First-principles data

r2SCAN gives a Zn atom (bonded to 4 O; 3.60 Å from the defect) at an O vacancy holding one H (charge -1; as H on metal; the missing O was bonded to 1 Ga and 3 Zn; nearest metals Zn at 1.5 Å, Zn at 1.6 Å, Zn at 1.8 Å, Zn at 2.0 Å and Zn at 3.3 Å) in amorphous Ga-Zn mixed oxide with a molar Ga-to-Zn ratio of 1:2 (remark: not checked against measurements; a learned potential made the glass; metals trap two of the electrons, and in HSE06 such forms are almost never as stable as charge +1; without the cell's charged background, about 0.2 eV higher per unit of positive charge; with the core hole its sign may differ) a Zn 1s XPS binding energy shift (initial-state approximation) referenced to the mean of all Zn sites in the defect-free film of 0.24 eV and a defect-induced initial-state shift in the Zn 1s binding energy of the same atom of 0.10 eV.
r²SCAN+rVV10 predicts that a 2-atom Rh cluster on bare ZrN(100) (lowest heaped or upright form) (remark: the program warned about an electronic state) has a shortest Rh-Rh internuclear distance in the cluster of 2.37 Å, a shortest adsorbate–N(surface) distance of 2.01 Å, a total Bader charge of the cluster of -0.98 e, a net spin magnetization of the cluster by Hirshfeld partitioning of 2.1 μB and a cluster–support adhesion energy, E_adh (gas-phase cluster fixed in the adsorbed geometry as reference, positive for binding) of 5.02 eV.
HSE06 gives an O atom (bonded to 2 Si at 1.62 Å with an angle of 121°; 6.2 Å into the amorphous SiO2 from the interface) in a stack of interface model of orthorhombic HfO2(100) on a-SiO2 (remark: one small model of the interface) a ground-state intrinsic atomic orbital charge q_IAO of O of -0.92 e.
DLPNO-CCSD(T)/CBS//B3LYP-D4 plus ωB97M-V/SMD solvation gives the reaction in water of the OH⁻ anion with the silicon nitride model compound Si(OH)2F-NHSiH3 to break the Si–N bond (3 further explicit waters, etchant at 1 mol/L, associative path) (remark: this method missed its lab check) a relative Gibbs energy of the pre-reactive complex (25 °C, separated reactants as zero) of -18.0 kJ/mol, a free energy of TS1 with respect to the isolated reactants at 25 °C (Si–O formation with 2 H transfers) of 36.6 kJ/mol, a Gibbs free energy of the first intermediate (adduct) relative to the separated reactants at 25 °C of -18.6 kJ/mol, a ΔG‡(TS2, H transfer) measured from the separated reactants at 25 °C of 21.3 kJ/mol, a relative Gibbs energy of the adduct INT2 (25 °C, separated reactants as zero) of 16.8 kJ/mol and a ΔG(INT3, adduct) vs. separated reactants at 25 °C of -6.7 kJ/mol.